Simulation summary

| compound | system | method | remark | log10 of the defect's own diffusion coefficient in cm²/s at 300 °C (across [-110]) | log10 of the surface mass-transport diffusivity δD in cm³/s at 100 °C (across [-110], stoichiometric crystal) | log10 of the surface mass-transport diffusivity δD in cm³/s at 300 °C (across [-110], stoichiometric crystal) | log10 of the surface mass-transport diffusivity δD in cm³/s at 400 °C (across [-110], stoichiometric crystal) |
|---|---|---|---|---|---|---|---|
| Nb vacancy on Al-terminated D022 Al3Nb(110) | lowest-energy termination, no surface reconstruction | r2SCAN + transition-state theory with r2SCAN vibrations | this method missed its lab check on pure metals' adatoms; a lower path may exist; may include the magnetism of the slab's underside; uses lower magnetic states in which it wasn't relaxed; an unusually large prefactor, for which the harmonic approximation is untested | -38.7 | -97.1 | -64.8 | -55.9 |